Calculated properties

Calculations on an excess oxygen atom in a-W<sub>64</sub>B<sub>20</sub>N<sub>16</sub> (ensemble average over cells) with r2SCAN (remark: not checked against measurements; an unconverged hop may be higher; a learned potential made the glass) yield a zero-point correction to the activation energy of permeation (from triplet O2 gas) of 0.02 eV.